Computed values

| crystal | space group | system | functional | remark | defect formation energy [eV] |
|---|---|---|---|---|---|
| Cd4HgS5 | Cm | neutral S vacancy (site 3 of 5), 30-atom cell, from the pure elements | PBE | - | 1.88 |
| monoclinic PtPdTe₄ | P2/m | V_Te× defect (next to 2 Pd and 1 Pt), 24-atom cell, chemical potentials of the pure elements | PBEsol | - | 1.69 |
| P | Cmce | neutral P interstitial, 48-atom cell, from the pure elements | r2SCAN | doubtful: it includes the strain energy of another functional's geometry | 3.04 |
| trigonal ordered CdSe₀.₅Te₀.₅ | P3m1 | Se_Te× defect, 36-atom cell, chemical potentials of the pure elements | PET-MAD-S 1.6 (machine-learned potential) | - | -0.41 |
| marcasite FeS₂ | - | V_S× defect, supercell size: 24 atoms, chemical potential limit: Fe-rich | r2SCAN | - | 2.44 |
| RhCuAl2 | Pmm2 | neutral Rh vacancy (site 3 of 3), 24-atom cell, from the pure elements | SevenNet-l3i5 (machine-learned potential) | doubtful: it relaxed to a cell whose proportions differ from the given one's by over 8% | 2.13 |
| trigonal BiSbSe₂ | P3m1 | Se_Bi× defect (site 2 of 3), 36-atom cell, chemical potentials of the pure elements | PBE+D3 | doubtful: it includes the strain energy of another functional's geometry | 1.65 |
| trigonal TaNbCN | P3m1 | V_Nb× defect, 36-atom cell, chemical potentials of the pure elements | r2SCAN | doubtful: it includes the strain energy of another functional's geometry | 4.11 |